DFT results

Compound	Case	Method	Zero-point energy correction to the adsorption energy before reaction [eV]	ZPE contribution to the overall reaction energy, with reactants and products both at infinite separation [eV]
strained Si(001)-2x1:H (−1.5% in-plane, negative for compression)	reaction BH3(g) + H* → BH2* + H2(g) (exchange with a surface group; the two bonds swap partners) at a surface Si atom, 2.29 nm² cell	r2SCAN+rVV10	0.13	-0.09
α-cristobalite SiO2(101) with 4.9 single silanols per nm²	reaction O-Si(OEt)3* + H2O → O-Si(OH)(OEt)2* + EtOH (co-reactant's ligand exchange; following O-H* + Si(OEt)4 → O-Si(OEt)3* + EtOH; the grafted Si is bonded to one O of the surface), 1.63 nm² cell	r2SCAN+rVV10	0.11	0.05